First-principles data

Formula & Symmetry & Theory & Remark & Magnetic moment [μB/atom] \\
\hline
SbCl₅ & #194 & r2SCAN+D4 & - & 0.00 \\
Na5Fe2Au3O10 & C2/m & r2SCAN+U & the magnetic order is undecided & 0.00 \\
LaTlOSe & #129 & r²SCAN & - & 0.00 \\
ordered SiSe₀.₅S₁.₅ & #17 & r2SCANh & - & 0.00 \\
Pb4CuO5 & P4 & r2SCAN+rVV10 & - & 0.00 \\
Cu₃LiO₃ & #129 & r²SCAN & - & 0.00 \\
V₄C₃ & #221 & r²SCAN & - & 0.08 \\
NiSiP₂ & #2 & r²SCAN & - & 0.00 \\
CrCs₂P₂ & #84 & r2SCAN+rVV10 & - & 0.00 \\
VAlO₃ & #148 & r²SCAN & - & 0.00 \\
CoIBr & #9 & r2SCAN+U & - & 0.00 \\
Ti₃NiN₄ & #11 & r²SCAN & the magnetic order is undecided & 0.00 \\
RhTe & P63/mmc & GGA-PBE & - & 0.00 \\
Sn₂Ru & #225 & r²SCAN & - & 0.00 \\
alpha-PbO & #129 & r2SCAN+rVV10 & - & 0.00 \\
CuAcCl₄ & #88 & r2SCAN+rVV10 & - & 0.00 \\
Cu₄SrAs₂ & #166 & DFT-LDA & - & 0.00 \\
TaRbCl₆ & #15 & HSEsol & - & 0.00 \\
RuTcP₃O₁₂ & #148 & r²SCAN & - & 0.00 \\
MnLiP & #93 & r²SCAN & - & 0.00 \\
YCoSi2 & Cmcm & r²SCAN & - & 0.00 \\
CoFeLu & #63 & r²SCAN & - & 1.13 \\
SnAu₂Cs₂S₄ & #70 & GGA-PBE & - & 0.00 \\
CoLa₄LiO₈ & #12 & r2SCAN+U & - & 0.00 \\